First-principles data

Compound & Space group & Case & Functional & Remark & Result \\
\hline
hexagonal Ti$_2$Hf$_7$Ge$_2$N$_8$ (0001) surface & P$\bar{6}$m2 & slab: large & the study of adsorption in BEEF-vdW (on RPBE's structures) & - & BEEF-vdW error estimate for E$_{ads}$(H) 0.10 eV \\
tetragonal Mg$_2$GeO$_4$ (magnesium orthogermanate) & P4$_1$22 & (001)-oriented surface & DFT-r2SCAN & - & surface energy σ 1.28 J m⁻² \\
rhombohedral BaCN$_2$ (barium cyanamide) & R$\bar{3}$m & - & r2SCAN+rVV10 & - & modulus of elasticity in shear 16 GPa; elastic modulus (E) 43 GPa \\
triclinic ordered Rb$_{0.5}$Na$_{0.25}$Li$_{0.25}$Sr$_{0.125}$Ca$_{0.875}$I$_3$ & P1 & - & r2SCAN+rVV10 & - & modulus of elasticity in shear 6 GPa; elastic modulus (E) 16 GPa \\
Li3Rh3Pd2In2 & R-3m & (10-17) surface & DFT-r2SCAN & - & work function 4.09 eV \\
orthorhombic Hf$_3$Sc$_2$Sb$_3$ & Cmcm & - & DFT-r2SCAN & the magnetic order is undecided & largest site-resolved magnetic moment 0.33 μ_B; saturation magnetization 0.00 T; abs(P(E$_F$)) 0.00 %; energy by which FM order is favored over the best competing order -1.2 meV per magnetic atom \\
orthorhombic AlBN$_2$ & Pna2$_1$ & - & DFT-r2SCAN & - & compression modulus 280 GPa \\
tetragonal AlZr$_2$Sc (116) surface & I4/mmm & - & DFT-r2SCAN & - & surface energy σ 1.72 J m⁻² \\
CsLi2NbS4 & Ama2 & - & DFT-r2SCAN & - & magnetic moment per atom 0.00 μB per atom \\
hexagonal NiWP$_2$ (10$\bar{1}$4) surface & P6$_3$/mmc & slab: large & BEEF-vdW, on RPBE's structures & - & C adsorption energy (BEEF-vdW) 1.52 eV; O adsorption energy (BEEF-vdW) -0.87 eV; E$_{ads}$(C) − E$_{ads}$(O) (BEEF-vdW) 2.39 eV \\
anglesite (PbSO4) & Pnma & - & DD-r2SCANH with spin-orbit coupling & - & smallest vertical gap relative to the band gap E$_g$, both from DD-r2SCANH 0.26 eV \\
monoclinic Hf$_4$LaCa$_3$O$_{12}$ & Pm & - & DFT-r2SCAN & - & E$_{form}$ -3.62 eV/atom \\